Relaxed structures from a DFT study of an adlayer of CHC on Ir(100)

They can include metastable forms and reference structures, such as a clean host or a free molecule. Learned potentials proposed many of the starting structures, and made any amorphous part.

A slab (C8H4Ir80), relaxed in rev-vdW-DF2 with the first 48 atoms held:
92
Lattice="10.9144 0 0 0 10.9144 0 0 0 25" pbc="T T F"
Ir 0 0 6
Ir 2.729 0 6
Ir 5.457 0 6
Ir 8.186 0 6
Ir 0 2.729 6
Ir 2.729 2.729 6
Ir 5.457 2.729 6
Ir 8.186 2.729 6
Ir 0 5.457 6
Ir 2.729 5.457 6
Ir 5.457 5.457 6
Ir 8.186 5.457 6
Ir 0 8.186 6
Ir 2.729 8.186 6
Ir 5.457 8.186 6
Ir 8.186 8.186 6
Ir 1.364 1.364 7.929
Ir 4.093 1.364 7.929
Ir 6.822 1.364 7.929
Ir 9.55 1.364 7.929
Ir 1.364 4.093 7.929
Ir 4.093 4.093 7.929
Ir 6.822 4.093 7.929
Ir 9.55 4.093 7.929
Ir 1.364 6.822 7.929
Ir 4.093 6.822 7.929
Ir 6.822 6.822 7.929
Ir 9.55 6.822 7.929
Ir 1.364 9.55 7.929
Ir 4.093 9.55 7.929
Ir 6.822 9.55 7.929
Ir 9.55 9.55 7.929
Ir 0 0 9.859
Ir 2.729 0 9.859
Ir 5.457 0 9.859
Ir 8.186 0 9.859
Ir 0 2.729 9.859
Ir 2.729 2.729 9.859
Ir 5.457 2.729 9.859
Ir 8.186 2.729 9.859
Ir 0 5.457 9.859
Ir 2.729 5.457 9.859
Ir 5.457 5.457 9.859
Ir 8.186 5.457 9.859
Ir 0 8.186 9.859
Ir 2.729 8.186 9.859
Ir 5.457 8.186 9.859
Ir 8.186 8.186 9.859
Ir 1.359 1.364 11.79
Ir 4.079 1.364 11.788
Ir 6.821 1.364 11.806
Ir 9.559 1.364 11.823
Ir 1.364 4.093 11.806
Ir 4.101 4.093 11.823
Ir 6.816 4.093 11.79
Ir 9.537 4.093 11.788
Ir 1.359 6.822 11.79
Ir 4.079 6.822 11.788
Ir 6.821 6.822 11.805
Ir 9.559 6.822 11.823
Ir 1.363 9.55 11.805
Ir 4.101 9.55 11.823
Ir 6.816 9.55 11.79
Ir 9.536 9.55 11.788
Ir 2.686 0.003 13.698
Ir 5.457 0.004 13.716
Ir 0 2.732 13.717
Ir 2.686 2.725 13.698
Ir 5.457 2.725 13.716
Ir 8.143 2.732 13.698
Ir -0.001 5.453 13.716
Ir 2.686 5.46 13.698
Ir 5.457 5.461 13.717
Ir 8.143 5.454 13.698
Ir 0 8.189 13.717
Ir 2.686 8.182 13.698
Ir 5.457 8.182 13.716
Ir 8.143 8.189 13.698
Ir 0 10.911 13.717
Ir 8.143 10.911 13.697
C 4.497 1.365 14.824
C 9.956 4.092 14.825
C 4.499 6.821 14.825
C 9.957 9.55 14.825
C 3.156 1.364 15.237
C 8.614 4.093 15.237
C 3.158 6.821 15.237
C 8.615 9.55 15.237
H 2.725 1.364 16.24
H 8.183 4.093 16.24
H 2.727 6.821 16.24
H 8.184 9.55 16.239

A slab (C8H4Ir80), relaxed in rev-vdW-DF2 with the first 48 atoms held:
92
Lattice="10.9144 0 0 0 10.9144 0 0 0 25" pbc="T T F"
Ir 0 0 6
Ir 2.729 0 6
Ir 5.457 0 6
Ir 8.186 0 6
Ir 0 2.729 6
Ir 2.729 2.729 6
Ir 5.457 2.729 6
Ir 8.186 2.729 6
Ir 0 5.457 6
Ir 2.729 5.457 6
Ir 5.457 5.457 6
Ir 8.186 5.457 6
Ir 0 8.186 6
Ir 2.729 8.186 6
Ir 5.457 8.186 6
Ir 8.186 8.186 6
Ir 1.364 1.364 7.929
Ir 4.093 1.364 7.929
Ir 6.822 1.364 7.929
Ir 9.55 1.364 7.929
Ir 1.364 4.093 7.929
Ir 4.093 4.093 7.929
Ir 6.822 4.093 7.929
Ir 9.55 4.093 7.929
Ir 1.364 6.822 7.929
Ir 4.093 6.822 7.929
Ir 6.822 6.822 7.929
Ir 9.55 6.822 7.929
Ir 1.364 9.55 7.929
Ir 4.093 9.55 7.929
Ir 6.822 9.55 7.929
Ir 9.55 9.55 7.929
Ir 0 0 9.859
Ir 2.729 0 9.859
Ir 5.457 0 9.859
Ir 8.186 0 9.859
Ir 0 2.729 9.859
Ir 2.729 2.729 9.859
Ir 5.457 2.729 9.859
Ir 8.186 2.729 9.859
Ir 0 5.457 9.859
Ir 2.729 5.457 9.859
Ir 5.457 5.457 9.859
Ir 8.186 5.457 9.859
Ir 0 8.186 9.859
Ir 2.729 8.186 9.859
Ir 5.457 8.186 9.859
Ir 8.186 8.186 9.859
Ir 1.359 1.367 11.804
Ir 4.088 1.361 11.804
Ir 6.816 1.367 11.804
Ir 9.545 1.361 11.803
Ir 1.377 4.093 11.795
Ir 4.1 4.093 11.806
Ir 6.835 4.093 11.795
Ir 9.557 4.093 11.806
Ir 1.359 6.818 11.804
Ir 4.088 6.825 11.804
Ir 6.816 6.818 11.804
Ir 9.545 6.825 11.804
Ir 1.372 9.55 11.806
Ir 4.106 9.55 11.795
Ir 6.829 9.55 11.806
Ir 9.563 9.55 11.795
Ir 0.031 0.016 13.698
Ir 2.746 0.011 13.718
Ir 5.488 0.016 13.699
Ir 8.203 0.011 13.718
Ir 0.017 2.717 13.718
Ir 2.759 2.712 13.698
Ir 5.474 2.717 13.718
Ir 8.217 2.712 13.699
Ir 0.017 5.469 13.718
Ir 2.759 5.474 13.699
Ir 5.475 5.469 13.718
Ir 8.216 5.473 13.698
Ir 0.031 8.169 13.699
Ir 2.746 8.174 13.718
Ir 5.488 8.169 13.698
Ir 8.203 8.174 13.718
C 0.948 4.093 14.825
C 6.406 4.093 14.825
C 3.677 9.55 14.825
C 9.134 9.551 14.825
C 2.298 4.093 15.224
C 7.755 4.093 15.225
C 5.026 9.549 15.224
C 10.483 9.55 15.224
H 2.729 4.093 16.227
H 8.185 4.093 16.228
H 5.457 9.55 16.227
H -0.001 9.552 16.227

A slab (C8H4Ir80), relaxed in rev-vdW-DF2 with the first 48 atoms held:
92
Lattice="10.9144 0 0 0 10.9144 0 0 0 25" pbc="T T F"
Ir 0 0 6
Ir 2.729 0 6
Ir 5.457 0 6
Ir 8.186 0 6
Ir 0 2.729 6
Ir 2.729 2.729 6
Ir 5.457 2.729 6
Ir 8.186 2.729 6
Ir 0 5.457 6
Ir 2.729 5.457 6
Ir 5.457 5.457 6
Ir 8.186 5.457 6
Ir 0 8.186 6
Ir 2.729 8.186 6
Ir 5.457 8.186 6
Ir 8.186 8.186 6
Ir 1.364 1.364 7.929
Ir 4.093 1.364 7.929
Ir 6.822 1.364 7.929
Ir 9.55 1.364 7.929
Ir 1.364 4.093 7.929
Ir 4.093 4.093 7.929
Ir 6.822 4.093 7.929
Ir 9.55 4.093 7.929
Ir 1.364 6.822 7.929
Ir 4.093 6.822 7.929
Ir 6.822 6.822 7.929
Ir 9.55 6.822 7.929
Ir 1.364 9.55 7.929
Ir 4.093 9.55 7.929
Ir 6.822 9.55 7.929
Ir 9.55 9.55 7.929
Ir 0 0 9.859
Ir 2.729 0 9.859
Ir 5.457 0 9.859
Ir 8.186 0 9.859
Ir 0 2.729 9.859
Ir 2.729 2.729 9.859
Ir 5.457 2.729 9.859
Ir 8.186 2.729 9.859
Ir 0 5.457 9.859
Ir 2.729 5.457 9.859
Ir 5.457 5.457 9.859
Ir 8.186 5.457 9.859
Ir 0 8.186 9.859
Ir 2.729 8.186 9.859
Ir 5.457 8.186 9.859
Ir 8.186 8.186 9.859
Ir 1.361 1.372 11.801
Ir 4.087 1.368 11.793
Ir 6.816 1.37 11.791
Ir 9.555 1.369 11.79
Ir 1.361 4.109 11.79
Ir 4.085 4.086 11.805
Ir 6.829 4.087 11.815
Ir 9.555 4.09 11.794
Ir 1.364 6.829 11.805
Ir 4.1 6.812 11.807
Ir 6.82 6.83 11.796
Ir 9.541 6.813 11.805
Ir 4.091 9.547 11.815
Ir 9.551 9.543 11.803
Ir 1.362 9.558 11.79
Ir 6.829 9.565 11.819
Ir 2.728 0.031 13.694
Ir 5.413 0.021 13.694
Ir 8.202 0.022 13.714
Ir 10.898 0.031 13.692
Ir 2.726 2.747 13.717
Ir 5.415 2.73 13.693
Ir 8.204 2.726 13.717
Ir 10.9 2.746 13.719
Ir 2.742 5.488 13.697
Ir 5.451 5.457 13.719
Ir 8.194 5.461 13.724
Ir 10.896 5.487 13.695
Ir 2.74 8.199 13.721
Ir 5.447 8.213 13.698
Ir 8.2 8.216 13.701
Ir 10.9 8.202 13.719
C 7.229 1.371 14.824
C 1.357 3.674 14.83
C 6.819 6.418 14.82
C 1.363 9.126 14.826
C 5.889 1.37 15.239
C 1.361 5.026 15.223
C 6.822 7.761 15.232
C 1.358 10.479 15.221
H 5.462 1.378 16.244
H 1.357 5.46 16.224
H 6.822 8.188 16.236
H 1.352 10.908 16.224

A slab (C8H4Ir80), relaxed in rev-vdW-DF2 with the first 48 atoms held:
92
Lattice="10.9144 0 0 0 10.9144 0 0 0 25" pbc="T T F"
Ir 0 0 6
Ir 2.729 0 6
Ir 5.457 0 6
Ir 8.186 0 6
Ir 0 2.729 6
Ir 2.729 2.729 6
Ir 5.457 2.729 6
Ir 8.186 2.729 6
Ir 0 5.457 6
Ir 2.729 5.457 6
Ir 5.457 5.457 6
Ir 8.186 5.457 6
Ir 0 8.186 6
Ir 2.729 8.186 6
Ir 5.457 8.186 6
Ir 8.186 8.186 6
Ir 1.364 1.364 7.929
Ir 4.093 1.364 7.929
Ir 6.822 1.364 7.929
Ir 9.55 1.364 7.929
Ir 1.364 4.093 7.929
Ir 4.093 4.093 7.929
Ir 6.822 4.093 7.929
Ir 9.55 4.093 7.929
Ir 1.364 6.822 7.929
Ir 4.093 6.822 7.929
Ir 6.822 6.822 7.929
Ir 9.55 6.822 7.929
Ir 1.364 9.55 7.929
Ir 4.093 9.55 7.929
Ir 6.822 9.55 7.929
Ir 9.55 9.55 7.929
Ir 0 0 9.859
Ir 2.729 0 9.859
Ir 5.457 0 9.859
Ir 8.186 0 9.859
Ir 0 2.729 9.859
Ir 2.729 2.729 9.859
Ir 5.457 2.729 9.859
Ir 8.186 2.729 9.859
Ir 0 5.457 9.859
Ir 2.729 5.457 9.859
Ir 5.457 5.457 9.859
Ir 8.186 5.457 9.859
Ir 0 8.186 9.859
Ir 2.729 8.186 9.859
Ir 5.457 8.186 9.859
Ir 8.186 8.186 9.859
Ir 1.365 1.364 11.804
Ir 4.093 1.362 11.802
Ir 6.822 1.364 11.804
Ir 9.55 1.366 11.802
Ir 1.364 4.093 11.812
Ir 4.093 4.084 11.79
Ir 6.821 4.093 11.813
Ir 9.55 4.102 11.79
Ir 1.364 6.821 11.804
Ir 4.093 6.819 11.802
Ir 6.821 6.822 11.804
Ir 9.55 6.824 11.802
Ir 4.093 9.541 11.79
Ir 1.364 9.55 11.812
Ir 6.822 9.55 11.813
Ir 9.55 9.558 11.79
Ir 0.01 0.037 13.698
Ir 8.176 0.037 13.698
Ir 0.006 2.739 13.714
Ir 2.719 2.691 13.699
Ir 5.467 2.692 13.698
Ir 8.181 2.739 13.715
Ir 2.723 5.447 13.715
Ir 5.463 5.447 13.715
Ir 0.01 5.494 13.698
Ir 8.176 5.494 13.698
Ir 2.718 8.149 13.698
Ir 5.467 8.149 13.699
Ir 0.006 8.196 13.715
Ir 8.18 8.196 13.715
Ir 2.723 10.904 13.715
Ir 5.463 10.904 13.714
C 9.55 3.693 14.821
C 4.093 4.495 14.823
C 9.55 9.149 14.823
C 4.093 9.949 14.821
C 4.091 3.15 15.232
C 9.549 5.037 15.232
C 4.093 8.604 15.233
C 9.551 10.494 15.232
H 9.551 0.007 16.236
H 4.093 2.721 16.236
H 9.55 5.465 16.236
H 4.093 8.176 16.237

A slab (C12H6Ir80), relaxed in rev-vdW-DF2 with the first 48 atoms held:
98
Lattice="10.9144 0 0 0 10.9144 0 0 0 25" pbc="T T F"
Ir 0 0 6
Ir 2.729 0 6
Ir 5.457 0 6
Ir 8.186 0 6
Ir 0 2.729 6
Ir 2.729 2.729 6
Ir 5.457 2.729 6
Ir 8.186 2.729 6
Ir 0 5.457 6
Ir 2.729 5.457 6
Ir 5.457 5.457 6
Ir 8.186 5.457 6
Ir 0 8.186 6
Ir 2.729 8.186 6
Ir 5.457 8.186 6
Ir 8.186 8.186 6
Ir 1.364 1.364 7.929
Ir 4.093 1.364 7.929
Ir 6.822 1.364 7.929
Ir 9.55 1.364 7.929
Ir 1.364 4.093 7.929
Ir 4.093 4.093 7.929
Ir 6.822 4.093 7.929
Ir 9.55 4.093 7.929
Ir 1.364 6.822 7.929
Ir 4.093 6.822 7.929
Ir 6.822 6.822 7.929
Ir 9.55 6.822 7.929
Ir 1.364 9.55 7.929
Ir 4.093 9.55 7.929
Ir 6.822 9.55 7.929
Ir 9.55 9.55 7.929
Ir 0 0 9.859
Ir 2.729 0 9.859
Ir 5.457 0 9.859
Ir 8.186 0 9.859
Ir 0 2.729 9.859
Ir 2.729 2.729 9.859
Ir 5.457 2.729 9.859
Ir 8.186 2.729 9.859
Ir 0 5.457 9.859
Ir 2.729 5.457 9.859
Ir 5.457 5.457 9.859
Ir 8.186 5.457 9.859
Ir 0 8.186 9.859
Ir 2.729 8.186 9.859
Ir 5.457 8.186 9.859
Ir 8.186 8.186 9.859
Ir 1.359 1.354 11.781
Ir 4.093 1.383 11.801
Ir 6.827 1.354 11.78
Ir 9.55 1.366 11.794
Ir 1.364 4.084 11.792
Ir 4.093 4.091 11.778
Ir 6.822 4.083 11.792
Ir 9.55 4.09 11.793
Ir 1.359 6.811 11.781
Ir 4.093 6.84 11.801
Ir 6.827 6.811 11.781
Ir 9.55 6.823 11.793
Ir 1.364 9.54 11.792
Ir 4.093 9.549 11.779
Ir 6.821 9.541 11.792
Ir 9.55 9.547 11.793
Ir 2.739 2.749 13.701
Ir 5.446 2.749 13.701
Ir 2.752 5.426 13.664
Ir 5.434 5.426 13.664
Ir 2.74 8.206 13.701
Ir 5.447 8.206 13.701
Ir 2.752 10.883 13.664
Ir 5.434 10.883 13.664
Ir 0.009 5.449 13.797
Ir 8.177 5.449 13.796
Ir 0.009 10.906 13.796
Ir 8.177 10.906 13.796
Ir 0.015 2.692 13.853
Ir 8.171 2.692 13.853
Ir 0.015 8.149 13.852
Ir 8.171 8.149 13.852
C 1.521 1.777 14.873
C 6.664 1.776 14.873
C 9.55 3.591 14.932
C 1.522 7.234 14.873
C 6.664 7.235 14.873
C 9.55 9.048 14.931
C 1.488 0.423 15.251
C 6.699 0.422 15.252
C 9.55 4.955 15.287
C 1.486 5.88 15.251
C 6.699 5.881 15.251
C 9.55 10.412 15.287
H 1.497 5.442 16.252
H 6.688 5.443 16.251
H 9.55 5.385 16.293
H 9.55 10.842 16.293
H 1.499 10.899 16.251
H 6.687 10.899 16.252

A slab (C12H6Ir80), relaxed in rev-vdW-DF2 with the first 48 atoms held:
98
Lattice="10.9144 0 0 0 10.9144 0 0 0 25" pbc="T T F"
Ir 0 0 6
Ir 2.729 0 6
Ir 5.457 0 6
Ir 8.186 0 6
Ir 0 2.729 6
Ir 2.729 2.729 6
Ir 5.457 2.729 6
Ir 8.186 2.729 6
Ir 0 5.457 6
Ir 2.729 5.457 6
Ir 5.457 5.457 6
Ir 8.186 5.457 6
Ir 0 8.186 6
Ir 2.729 8.186 6
Ir 5.457 8.186 6
Ir 8.186 8.186 6
Ir 1.364 1.364 7.929
Ir 4.093 1.364 7.929
Ir 6.822 1.364 7.929
Ir 9.55 1.364 7.929
Ir 1.364 4.093 7.929
Ir 4.093 4.093 7.929
Ir 6.822 4.093 7.929
Ir 9.55 4.093 7.929
Ir 1.364 6.822 7.929
Ir 4.093 6.822 7.929
Ir 6.822 6.822 7.929
Ir 9.55 6.822 7.929
Ir 1.364 9.55 7.929
Ir 4.093 9.55 7.929
Ir 6.822 9.55 7.929
Ir 9.55 9.55 7.929
Ir 0 0 9.859
Ir 2.729 0 9.859
Ir 5.457 0 9.859
Ir 8.186 0 9.859
Ir 0 2.729 9.859
Ir 2.729 2.729 9.859
Ir 5.457 2.729 9.859
Ir 8.186 2.729 9.859
Ir 0 5.457 9.859
Ir 2.729 5.457 9.859
Ir 5.457 5.457 9.859
Ir 8.186 5.457 9.859
Ir 0 8.186 9.859
Ir 2.729 8.186 9.859
Ir 5.457 8.186 9.859
Ir 8.186 8.186 9.859
Ir 1.363 1.357 11.782
Ir 4.092 1.386 11.806
Ir 6.829 1.356 11.782
Ir 9.552 1.37 11.796
Ir 1.358 4.091 11.792
Ir 4.092 4.101 11.786
Ir 6.824 4.082 11.789
Ir 9.552 4.089 11.792
Ir 1.367 6.816 11.765
Ir 4.109 6.83 11.792
Ir 6.834 6.814 11.781
Ir 9.546 6.819 11.788
Ir 1.359 9.537 11.796
Ir 4.084 9.542 11.796
Ir 6.821 9.547 11.789
Ir 9.552 9.55 11.797
Ir 2.739 2.767 13.704
Ir 5.449 2.752 13.704
Ir 5.459 5.425 13.662
Ir 2.775 5.455 13.688
Ir 2.767 8.187 13.704
Ir 5.464 8.205 13.694
Ir 2.748 10.881 13.669
Ir 5.436 10.885 13.665
Ir 0.023 2.717 13.848
Ir 8.189 5.45 13.795
Ir 0.021 5.483 13.777
Ir 0.011 8.17 13.814
Ir 0.016 10.913 13.797
Ir 8.176 10.911 13.796
Ir 8.177 2.698 13.859
Ir 8.174 8.155 13.854
C 1.238 6.807 14.76
C 1.523 1.775 14.866
C 6.671 1.786 14.877
C 9.559 3.612 14.928
C 6.674 7.232 14.875
C 9.558 9.057 14.924
C 1.486 0.427 15.258
C 6.699 0.43 15.252
C 9.591 4.977 15.283
C 6.713 5.879 15.256
C 2.521 6.821 15.28
C 9.55 10.419 15.285
H 6.708 5.44 16.256
H 9.587 5.415 16.284
H 2.967 6.807 16.273
H 9.55 10.847 16.291
H 1.492 10.91 16.26
H 6.687 10.906 16.252

A slab (C12H6Ir80), relaxed in rev-vdW-DF2 with the first 48 atoms held:
98
Lattice="10.9144 0 0 0 10.9144 0 0 0 25" pbc="T T F"
Ir 0 0 6
Ir 2.729 0 6
Ir 5.457 0 6
Ir 8.186 0 6
Ir 0 2.729 6
Ir 2.729 2.729 6
Ir 5.457 2.729 6
Ir 8.186 2.729 6
Ir 0 5.457 6
Ir 2.729 5.457 6
Ir 5.457 5.457 6
Ir 8.186 5.457 6
Ir 0 8.186 6
Ir 2.729 8.186 6
Ir 5.457 8.186 6
Ir 8.186 8.186 6
Ir 1.364 1.364 7.929
Ir 4.093 1.364 7.929
Ir 6.822 1.364 7.929
Ir 9.55 1.364 7.929
Ir 1.364 4.093 7.929
Ir 4.093 4.093 7.929
Ir 6.822 4.093 7.929
Ir 9.55 4.093 7.929
Ir 1.364 6.822 7.929
Ir 4.093 6.822 7.929
Ir 6.822 6.822 7.929
Ir 9.55 6.822 7.929
Ir 1.364 9.55 7.929
Ir 4.093 9.55 7.929
Ir 6.822 9.55 7.929
Ir 9.55 9.55 7.929
Ir 0 0 9.859
Ir 2.729 0 9.859
Ir 5.457 0 9.859
Ir 8.186 0 9.859
Ir 0 2.729 9.859
Ir 2.729 2.729 9.859
Ir 5.457 2.729 9.859
Ir 8.186 2.729 9.859
Ir 0 5.457 9.859
Ir 2.729 5.457 9.859
Ir 5.457 5.457 9.859
Ir 8.186 5.457 9.859
Ir 0 8.186 9.859
Ir 2.729 8.186 9.859
Ir 5.457 8.186 9.859
Ir 8.186 8.186 9.859
Ir 1.368 1.364 11.787
Ir 4.086 1.364 11.772
Ir 6.814 1.364 11.784
Ir 9.55 1.364 11.779
Ir 1.363 4.093 11.784
Ir 4.081 4.093 11.793
Ir 6.82 4.093 11.819
Ir 9.558 4.093 11.797
Ir 1.368 6.822 11.787
Ir 4.086 6.821 11.773
Ir 6.814 6.821 11.784
Ir 9.55 6.822 11.779
Ir 1.363 9.55 11.783
Ir 4.081 9.55 11.793
Ir 6.82 9.55 11.819
Ir 9.558 9.55 11.797
Ir 5.478 2.739 13.686
Ir 8.149 2.737 13.692
Ir 5.478 5.447 13.686
Ir 8.149 5.449 13.691
Ir 5.478 8.196 13.686
Ir 8.149 8.194 13.692
Ir 5.478 10.904 13.687
Ir 8.149 10.906 13.692
Ir 2.731 0.004 13.83
Ir 10.884 0.014 13.795
Ir 2.732 2.724 13.83
Ir 10.884 2.714 13.795
Ir 2.732 5.461 13.831
Ir 10.884 5.472 13.796
Ir 2.732 8.181 13.831
Ir 10.884 8.171 13.796
C 3.832 1.364 14.822
C 9.737 1.365 14.79
C 3.831 6.821 14.823
C 9.739 6.822 14.791
C 1.773 4.093 14.894
C 1.773 9.55 14.894
C 5.161 1.363 15.246
C 5.16 6.822 15.246
C 8.433 1.365 15.266
C 0.424 4.092 15.301
C 8.434 6.822 15.266
C 0.424 9.55 15.301
H 5.601 1.364 16.244
H 5.601 6.822 16.244
H 7.985 1.364 16.259
H 0.015 4.092 16.314
H 7.985 6.822 16.259
H 0.016 9.551 16.314

A slab (C12H6Ir80), relaxed in rev-vdW-DF2 with the first 48 atoms held:
98
Lattice="10.9144 0 0 0 10.9144 0 0 0 25" pbc="T T F"
Ir 0 0 6
Ir 2.729 0 6
Ir 5.457 0 6
Ir 8.186 0 6
Ir 0 2.729 6
Ir 2.729 2.729 6
Ir 5.457 2.729 6
Ir 8.186 2.729 6
Ir 0 5.457 6
Ir 2.729 5.457 6
Ir 5.457 5.457 6
Ir 8.186 5.457 6
Ir 0 8.186 6
Ir 2.729 8.186 6
Ir 5.457 8.186 6
Ir 8.186 8.186 6
Ir 1.364 1.364 7.929
Ir 4.093 1.364 7.929
Ir 6.822 1.364 7.929
Ir 9.55 1.364 7.929
Ir 1.364 4.093 7.929
Ir 4.093 4.093 7.929
Ir 6.822 4.093 7.929
Ir 9.55 4.093 7.929
Ir 1.364 6.822 7.929
Ir 4.093 6.822 7.929
Ir 6.822 6.822 7.929
Ir 9.55 6.822 7.929
Ir 1.364 9.55 7.929
Ir 4.093 9.55 7.929
Ir 6.822 9.55 7.929
Ir 9.55 9.55 7.929
Ir 0 0 9.859
Ir 2.729 0 9.859
Ir 5.457 0 9.859
Ir 8.186 0 9.859
Ir 0 2.729 9.859
Ir 2.729 2.729 9.859
Ir 5.457 2.729 9.859
Ir 8.186 2.729 9.859
Ir 0 5.457 9.859
Ir 2.729 5.457 9.859
Ir 5.457 5.457 9.859
Ir 8.186 5.457 9.859
Ir 0 8.186 9.859
Ir 2.729 8.186 9.859
Ir 5.457 8.186 9.859
Ir 8.186 8.186 9.859
Ir 1.362 1.36 11.791
Ir 4.093 1.364 11.795
Ir 6.818 1.361 11.781
Ir 9.548 1.367 11.793
Ir 1.365 4.089 11.793
Ir 4.09 4.089 11.782
Ir 6.823 4.087 11.798
Ir 9.559 4.098 11.786
Ir 1.362 6.817 11.791
Ir 4.093 6.821 11.795
Ir 6.818 6.819 11.781
Ir 9.548 6.825 11.793
Ir 1.365 9.546 11.793
Ir 4.09 9.546 11.782
Ir 6.823 9.544 11.798
Ir 9.559 9.556 11.786
Ir 5.481 0.005 13.696
Ir 8.171 0.03 13.669
Ir 5.466 2.686 13.681
Ir 8.162 2.709 13.7
Ir 5.481 5.462 13.696
Ir 8.171 5.487 13.669
Ir 5.466 8.143 13.681
Ir 8.162 8.166 13.7
Ir 2.709 2.698 13.809
Ir 0.005 5.447 13.804
Ir 2.762 5.402 13.81
Ir 2.709 8.155 13.809
Ir 0.005 10.905 13.804
Ir 2.762 10.859 13.81
Ir 10.888 2.747 13.857
Ir 10.888 8.205 13.857
C 1.342 1.784 14.908
C 9.393 3.664 14.876
C 4.241 4.477 14.854
C 1.342 7.241 14.908
C 9.393 9.121 14.876
C 4.241 9.935 14.854
C 1.389 0.435 15.307
C 4.201 3.134 15.267
C 9.43 5.018 15.255
C 1.389 5.893 15.307
C 4.201 8.591 15.267
C 9.43 10.476 15.255
H 1.367 0.016 16.316
H 4.215 2.708 16.272
H 1.367 5.473 16.316
H 9.42 5.455 16.256
H 4.215 8.166 16.272
H 9.42 10.912 16.256

A slab (C16H8Ir80), relaxed in rev-vdW-DF2 with the first 48 atoms held:
104
Lattice="10.9144 0 0 0 10.9144 0 0 0 25" pbc="T T F"
Ir 0 0 6
Ir 2.729 0 6
Ir 5.457 0 6
Ir 8.186 0 6
Ir 0 2.729 6
Ir 2.729 2.729 6
Ir 5.457 2.729 6
Ir 8.186 2.729 6
Ir 0 5.457 6
Ir 2.729 5.457 6
Ir 5.457 5.457 6
Ir 8.186 5.457 6
Ir 0 8.186 6
Ir 2.729 8.186 6
Ir 5.457 8.186 6
Ir 8.186 8.186 6
Ir 1.364 1.364 7.929
Ir 4.093 1.364 7.929
Ir 6.822 1.364 7.929
Ir 9.55 1.364 7.929
Ir 1.364 4.093 7.929
Ir 4.093 4.093 7.929
Ir 6.822 4.093 7.929
Ir 9.55 4.093 7.929
Ir 1.364 6.822 7.929
Ir 4.093 6.822 7.929
Ir 6.822 6.822 7.929
Ir 9.55 6.822 7.929
Ir 1.364 9.55 7.929
Ir 4.093 9.55 7.929
Ir 6.822 9.55 7.929
Ir 9.55 9.55 7.929
Ir 0 0 9.859
Ir 2.729 0 9.859
Ir 5.457 0 9.859
Ir 8.186 0 9.859
Ir 0 2.729 9.859
Ir 2.729 2.729 9.859
Ir 5.457 2.729 9.859
Ir 8.186 2.729 9.859
Ir 0 5.457 9.859
Ir 2.729 5.457 9.859
Ir 5.457 5.457 9.859
Ir 8.186 5.457 9.859
Ir 0 8.186 9.859
Ir 2.729 8.186 9.859
Ir 5.457 8.186 9.859
Ir 8.186 8.186 9.859
Ir 1.365 1.355 11.782
Ir 4.093 1.366 11.771
Ir 6.821 1.356 11.782
Ir 9.55 1.369 11.773
Ir 1.361 4.08 11.771
Ir 4.093 4.091 11.773
Ir 6.824 4.08 11.771
Ir 9.55 4.095 11.793
Ir 1.365 6.813 11.782
Ir 4.093 6.823 11.771
Ir 6.821 6.813 11.782
Ir 9.55 6.826 11.773
Ir 1.362 9.537 11.771
Ir 4.093 9.549 11.772
Ir 6.824 9.537 11.771
Ir 9.55 9.552 11.793
Ir 2.713 2.689 13.79
Ir 5.47 2.69 13.79
Ir 8.185 2.72 13.834
Ir 10.913 2.72 13.834
Ir 0.01 5.446 13.792
Ir 2.747 5.418 13.774
Ir 5.437 5.418 13.775
Ir 8.174 5.446 13.792
Ir 2.714 8.147 13.791
Ir 5.472 8.147 13.791
Ir 0 8.177 13.834
Ir 8.186 8.177 13.834
Ir 0.011 10.904 13.793
Ir 2.748 10.875 13.776
Ir 5.438 10.875 13.775
Ir 8.175 10.904 13.793
C 4.093 4.386 14.839
C 4.093 9.843 14.839
C 1.358 1.72 14.881
C 6.826 1.72 14.881
C 9.549 3.64 14.921
C 1.36 7.178 14.881
C 6.827 7.181 14.883
C 9.551 9.098 14.921
C 1.399 0.387 15.305
C 6.787 0.386 15.304
C 4.091 3.077 15.322
C 9.549 4.999 15.287
C 1.398 5.844 15.304
C 6.787 5.846 15.303
C 4.093 8.534 15.323
C 9.55 10.456 15.287
H 4.09 2.664 16.333
H 1.379 5.412 16.307
H 6.803 5.414 16.306
H 9.549 5.439 16.288
H 4.092 8.122 16.333
H 1.381 10.87 16.308
H 6.804 10.869 16.307
H 9.55 10.897 16.288
